crystal; system; theory; remark; result
gaseous ZnH(OH)⁻; doublet, anion of: hydrido(hydroxo)zinc; ωB97X-D3(BJ); the ion is at best metastable; "Zn–H distance (center to ligand) 1.615 Å; distance between Zn and O 1.886 Å; H-Zn-O bond angle 130 degrees"
gaseous ZnH(tBu); name: (tert-butyl)hydridozinc; ωB97X-D3(BJ); -; "Zn–H distance (center to ligand) 1.546 Å; Zn–C distance (center to ligand) 1.972 Å; C-Zn-H bond angle 180 degrees"
gaseous ZnHF; -; PBE0-D3(BJ); -; "Zn-H bond distance, center to ligand 1.488 Å; Zn-F bond distance, center to ligand 1.737 Å; intrinsic atomic orbital charge on the central Zn 1.24 e; q(Zn) of the central atom from Bader analysis 1.00 e"
gaseous ZnH(OSiMe3); name: hydrido(trimethylsiloxo)zinc; ωB97X-D3(BJ); -; "Zn–H distance (center to ligand) 1.514 Å; distance between Zn and O 1.764 Å; H-Zn-O bond angle 178 degrees"
gaseous ZnH(tBu)⁺; doublet, cation of: (tert-butyl)hydridozinc; ωB97X-D3(BJ); -; "Zn–H distance (center to ligand) 1.522 Å; Zn–C distance (center to ligand) 2.143 Å; C-Zn-H bond angle 180 degrees"
gaseous ZnHPh⁺; doublet, cation of: hydrido(phenyl)zinc; ωB97X-D3(BJ); -; "Zn–H distance (center to ligand) 1.517 Å; Zn–C distance (center to ligand) 2.019 Å; C-Zn-H bond angle 180 degrees"
transition state of the gas-phase ligand exchange SiH3N(CH3)2 + Zn(C2H5)2 → SiH2(CH2CH3)(N(CH3)2) + ZnH(C2H5); singlet PES; ωB97X-D3(BJ); -; "Zn···H separation in the nascent bond 2.06 Å; Mayer bond order of the forming Zn-H bond 0.21"
gaseous ZnH(vinyl); -; PBE0-D3(BJ); -; "Zn-H bond distance, center to ligand 1.522 Å; Zn-C bond distance, center to ligand 1.914 Å; intrinsic atomic orbital charge on the central Zn 1.11 e; q(Zn) of the central atom from Bader analysis 0.79 e"